Calculations on Cu1 Ge2 Mn1 Y1 (I-4m2, No. 119) (under uniaxial strain of -0.75% in the [110] direction) with GGA-PBEsol (remark: without LO-TO splitting) yield a top optical phonon of 271 cm-1. Calculations on ordered Sc2Se2.5S0.5 (Fdd2, No. 43) with GGA-PBEsol yield a volume of 22.7 Å³/atom. With r²SCAN, we obtain for Ba4Y3LuO10 (Cm) (-2% biaxial strain in the (010) plane) a volume of 18.0 Å³/atom. Calculations on MgCdZn2Se4 (P-42m) with PET-MAD-S 1.6+D3(BJ) (machine-learned potential) yield a shear modulus (Hill average) of 21.70 GPa, a Young's modulus (Hill average) of 57.69 GPa, an elastic constant C11 of 72.64 GPa, an elastic constant C12 of 46.54 GPa, an elastic constant C13 of 47.99 GPa and an elastic constant C33 of 76.98 GPa. Calculations on Ga1 In5 Rh4 Ru2 (I4mm, No. 107) with GGA-PBEsol yield a lowest optical phonon at the zone centre (negative if imaginary) of 73.79 cm⁻¹. With DD-RSH-CAM, we obtain for Al1 As1 (biaxial ε∥ = -1.5%, (001) plane) a calculated band gap of 2.03 eV. Measurements on unstrained Al1 As1 (zincblende, F-43m) find a band gap of 2.15 eV (298 K). Calculations on Ge1 Hf1 O8 Zr2 (I-42m, No. 121) with r2SCAN+D3(BJ) yield a calculated band gap of 4.67 eV. Calculations on C4 Ge1 Si4 Sn1 (I-4, No. 82) with HSE yield a calculated band gap of 1.73 eV. Calculations on Zn5CdTe5Se (Cm) with GGA-PBEsol yield a volume of 27.9 Å³/atom. With AK13, we obtain for K2 Rb2 S1 Se1 (P4mm, No. 99) an extinction coefficient at 193 nm of 0.411 and a long-wavelength refractive index (mean over directions) of 1.643. Calculations on Ag1 Ba1 Ga3 (I4mm, No. 107) (biaxial ε∥ = +1.6%, (001) plane) with optB88-vdW yield a density of states within about 0.2 eV of the Fermi level of 0.462 states/eV per atom and a mean in-plane stress, positive in tension of 0.925 GPa. Calculations on CsKSb2O4 (C2) with r²SCAN yield a mean electron mass of 0.84 m_e. With HISS, we obtain for C2 Ge1 P1 Ti4 (P-6m2, No. 187) (same cell size and shape as Hf4GeC2P) (remark: doubtful: the average over energy may be far from the value at the Fermi level itself, and can even change the other way) a density of states within about 0.2 eV of the Fermi level of 0.310 states/eV per atom. With revPBE0, we obtain for zinc-blende ZnSe (F-43m) (+1% biaxial strain in the (110) plane) a calculated smallest direct gap of 3.051 eV. When ZnSe (F-43m) is measured, the band gap is 2.7 eV (p-type). With MACE-MPA-0 (machine-learned potential), we obtain for Ag1 Hf1 In1 (P63/mmc, No. 194) a lowest optical phonon at the zone centre (negative if imaginary) of 48.11 cm⁻¹. Calculations on Li6 Lu1 P4 Y1 (C2/m, No. 12) (same cell size and shape as Li6YLuAs4) with PET-OMAD-S (machine-learned potential) yield a lowest optical phonon at the zone centre (negative if imaginary) of 79.68 cm⁻¹. Calculations on As1 B1 In1 N1 (R3m, No. 160) with GGA-PBEsol yield a volume of 14.8 Å³/atom. Calculations on CsCl-type KH (biaxial ε∥ = -1.2%, (001) plane) with HSE yield a lowest optical phonon at the zone centre (negative if imaginary) of 417.3 cm⁻¹. Calculations on BaSnZnSb2 (Cmc21) (at 1 GPa) with GGA-PBEsol yield a lowest optical phonon at the zone centre (negative if imaginary) of 38.75 cm⁻¹. Calculations on NbS (I41md) with SCAN+rVV10 yield a density of states within about 0.2 eV of the Fermi level of 0.526 states/eV per atom and a mean Fermi velocity of 4.856 10⁵ m/s. Calculations on As1 B1 In1 P1 (Pmm2, No. 25) with GGA-PBEsol yield a bulk modulus of 90 GPa. With mBEEF, we obtain for ordered Cd0.75Mg0.25O (Pmmm, No. 47) a calculated band gap of 0.46 eV. Calculations on YAlO3 (Imma) (-3% uniaxial strain along [100]) with HSE06+BSE yield a refractive index at 589 nm with excitons of 2.066. Experiment gives unstrained YAlO3 (Pnma) a refractive index of 1.95 (single crystal, at 370 nm, Ce-activated). With PBEsol+U, we obtain for Br1 S1 Tb1 (P4/nmm, No. 129) a volume of 22.7 Å³/atom.